Computed values

Crystal, Space group, Functional, Result, lab value
LuMgRhSn, "F-43m, No. 216", PBE, crystal density 8.64 g/cm^3; E_coh per atom 4.10 eV per atom; total density of states (TDOS) at EF 0.52 per eV per atom, -
Li7Sb2, "P-3m1, No. 164", PBE, crystal density 3.08 g/cm^3; formation energy ΔEcp relative to the most competing phases 33 meV per atom; E_coh per atom 2.39 eV per atom; total density of states (TDOS) at EF 0.15 per eV per atom, -
bismuth copper oxytelluride, "P4/nmm, No. 129", r2SCAN, crystal density 8.84 g/cm^3; formation energy ΔEcp relative to the most competing phases 19 meV per atom; E_coh per atom 3.42 eV per atom, -
TlTaO3, "R3m, No. 160", r2SCAN+rVV10, crystal density 9.63 g/cm^3; formation energy ΔEcp relative to the most competing phases -67 meV per atom; E_coh per atom 6.36 eV per atom, -
FeAlRh2O6, "P-6m2, No. 187", r2SCAN+U, crystal density 6.17 g/cm^3, -
La2CuRuO6, "P21/c, No. 14", r2SCAN, crystal density 7.10 g/cm^3; formation energy ΔEcp relative to the most competing phases 9 meV per atom; E_coh per atom 5.92 eV per atom; total density of states (TDOS) at EF 0.13 per eV per atom, -
Li8GdAg, "C2/m, No. 12", r2SCAN, crystal density 2.50 g/cm^3; formation energy ΔEcp relative to the most competing phases 34 meV per atom; E_coh per atom 1.97 eV per atom; total density of states (TDOS) at EF 0.44 per eV per atom, -
AuTiF5, "C2, No. 5", r2SCAN, crystal density 5.28 g/cm^3; formation energy ΔEcp relative to the most competing phases 90 meV per atom; E_coh per atom 4.51 eV per atom, -
SbTe, P-3m1, r2SCAN+D4, crystal density 6.34 g/cm^3; formation energy ΔEcp relative to the most competing phases 3 meV per atom; total density of states (TDOS) at EF 0.02 per eV per atom, -
ScTiC2, "R-3m, No. 166", r2SCAN, crystal density 4.28 g/cm^3; formation energy ΔEcp relative to the most competing phases 157 meV per atom; E_coh per atom 6.62 eV per atom; total density of states (TDOS) at EF 0.44 per eV per atom, -
calcite-type zinc carbonate, -, PBE, crystal density 4.26 g/cm^3; formation energy ΔEcp relative to the most competing phases -24 meV per atom; E_coh per atom 5.07 eV per atom, "density = 4398 kg/m³ (trigonal, 298 K)"
mercurous tungstate, "C2/c, No. 15", r2SCAN+D4, crystal density 9.53 g/cm^3; formation energy ΔEcp relative to the most competing phases -24 meV per atom, -